Calculated properties

nickel monoaluminide (Pm-3m, No. 221), Si diffusion via vacancies, substitutional on the Al site, paired with V_Al by PBEsol on r2SCAN geometries (remark: not checked against measurements; an upper bound; activation energies built on it missed their lab check) → 3D migration barrier 1.94 eV, highest saddle-point energy for solute jumps, relative to the most stable solute–vacancy pair 1.92 eV
scandium trialuminide (Pm-3m, No. 221), Ir diffusion via vacancies, substitutional on the Al site, paired with V_Al by RPBE on r2SCAN geometries (remark: not checked against measurements; activation energies built on it missed their lab check) → 3D migration barrier 1.69 eV, highest saddle-point energy for solute jumps, relative to the most stable solute–vacancy pair 1.69 eV
diffusion of the Si vacancy along the coincidence interface of tetragonal MoSi2(110) with N-terminated WC-type TaN(0001), 4:9 supercell match, relative rotation 0.1°, with the strain (2.8% and 2.5%) applied to TaN by RPBE (remark: the same calculation in r2SCAN missed its lab check; an idealized interface) → ΔE_m ([-111]) 1.45 eV, in-plane hopping barrier perpendicular to [-111] 1.45 eV, minimum migration barrier over directions, relative to the bulk value 0.92 eV, migration barrier in the easiest direction minus the bulk's, plus the segregation energy -0.68 eV
rhodium (Fm-3m, No. 225), Mo diffusion via vacancies, substitutional on the Rh site, paired with V_Rh by PBEsol on r2SCAN geometries (remark: not checked against measurements; a lower, disordered structure isn't counted) → 3D migration barrier 2.11 eV, highest saddle-point energy for solute jumps, relative to the most stable solute–vacancy pair 2.07 eV, impurity–vacancy binding energy (positive if attractive) -0.06 eV
Mo adatom on Al/Mo-terminated A15 Mo3Al(211), ideal surface with the energetically preferred termination by PBEsol (remark: the same calculation in r2SCAN missed its lab check on pure metals' adatoms; this ideal face wouldn't be stable in equilibrium) → migration energy E_m for motion along [01-1] 1.45 eV, Q_∥ (E_f + E_m) for diffusion parallel to [01-1], stoichiometric crystal at 300 °C 1.96 eV, migration barrier perpendicular to [01-1] 1.46 eV, sum of formation and migration energies for diffusion across [01-1], stoichiometric composition at 300 °C 1.97 eV, migration energy perpendicular to [01-1] referenced to the lowest metastable state on the path 0.76 eV
face-centered cubic iridium, Si–vacancy pair moving on the Ir sublattice, path: the lowest for long-range travel by PBEsol → barrier height for migration 1.85 eV
diffusion of the Ru self-interstitial in bulk RuAl by RPBE (remark: the same calculation in r2SCAN missed its lab check) → migration energy (E_m) 0.06 eV
Rh adatom on a MnP-type RhSi(101) surface terminated by both Rh and Si atoms, lowest-energy surface reconstruction found within the (1×1) cell by PBEsol (remark: the same calculation in r2SCAN missed its lab check on pure metals' adatoms) → migration energy E_m for motion along [010] 1.18 eV, Q_∥ (E_f + E_m) for diffusion parallel to [010], stoichiometric crystal at 300 °C 2.41 eV, migration barrier perpendicular to [010] 1.49 eV, sum of formation and migration energies for diffusion across [010], stoichiometric composition at 300 °C 2.72 eV
diffusion of the Ti self-interstitial along the (131) twin boundary in C54 TiSi2, cell setting with a < b < c by RPBE (remark: not checked against measurements; a path might leave an antisite behind; may depend on the cell's width) → in-plane hopping barrier perpendicular to [10-1] 1.87 eV, minimum migration barrier over directions, relative to the bulk value 0.60 eV, migration barrier in the easiest direction minus the bulk's, plus the segregation energy -0.50 eV
Si vacancy on Si-terminated fluorite CoSi2(311), ideal surface with the energetically preferred termination by r2SCAN (remark: this method missed its lab check on pure metals' adatoms; a lower path may exist; this ideal face wouldn't be stable in equilibrium) → migration barrier perpendicular to [0-11] 1.26 eV, sum of formation and migration energies for diffusion across [0-11], stoichiometric composition at 300 °C 1.68 eV
TiN (Fm-3m), Si migration by the vacancy mechanism, on Ti's site, paired with a vacancy of Ti by PBEsol on r2SCAN geometries (remark: not checked against measurements; activation energies built on it missed their lab check) → 3D migration barrier 3.82 eV, highest saddle-point energy for solute jumps, relative to the most stable solute–vacancy pair 1.82 eV
TiAlN2 (I41/amd), Ni migration by the vacancy mechanism, an ordered alloy, on N's site, paired with a vacancy of N by HSE06 on r2SCAN geometries (remark: not checked against measurements; a hybrid on so coarse a k-mesh is unreliable in a metal; activation energies built on it missed their lab check) → 3D migration barrier 3.59 eV